DFT results

HSE03 predicts that LaAlSi [I41md, tetragonal] has a theoretical band gap of 0.00 eV.
HSE06 predicts that HfSn5Se12 [C2, monoclinic] (remark: doubtful: it relaxed to a cell whose proportions differ from the given one's by over 8%) has a hole mass (harmonic mean over directions) of 1.859 m_e.
PBEsol gives Fr2CsH3 [I4/mmm, tetragonal] a mean electron mass of 0.38 m_e.
PET-OMAD-S (machine-learned potential) predicts that hcp Li [P63/mmc] has a lowest optical phonon at the zone centre (negative if imaginary) of 126.2 cm⁻¹.
LDA gives NaLiTa2S4 [P-3m1, trigonal] a volume of 15.9 Å³/atom.
PBEsol predicts that stannite Ag2CdGeSe4 [I-42m] has a volume of 25.7 Å³/atom.
PBEsol gives delafossite PdCoO2 (-0.8% biaxial strain parallel to (10-10)) a lowest optical phonon at the zone centre (negative if imaginary) of 162.3 cm⁻¹.
MEAM (force field) predicts that Cr2Mn [Cmcm, orthorhombic] (+0.8% biaxial strain parallel to (010)) has a lowest optical phonon at the zone centre (negative if imaginary) of 101.8 cm⁻¹.
HSE06 predicts that 2H-SiGe (-2.4% biaxial strain parallel to (0001)) has a theoretical band gap of 0.89 eV. When Si0.5Ge0.5 (alloy, amorphous) is measured, the optical gap is 1.43 eV (film, hydrogenated a-Si,Ge:H, about 50 at.% Ge, magnetron sputtered, Tauc plot).
PBEsol predicts that Fe2CuAl3 [P4/mmm, tetragonal] (-1.5% uniaxial strain parallel to [110]) has a net moment of 0.07 μB/atom.
LDA predicts that MgHfPtZn [F-43m, cubic] has an elastic constant C44 of 98.15 GPa, a Poisson's ratio (Hill average) of 0.324, a longitudinal speed of sound in a polycrystal of 4.487 km/s, a transverse speed of sound in a polycrystal of 2.291 km/s and an elastic Debye temperature of 303.1 K.
PBEsol predicts that NaCoF6 [R-3, rhombohedral] has a shear modulus (Hill average) of 6.48 GPa, a Young's modulus (Hill average) of 16.04 GPa, an elastic constant C11 of 16.94 GPa, an elastic constant C12 of 2.40 GPa, an elastic constant C13 of 8.62 GPa and an elastic constant C33 of 24.25 GPa.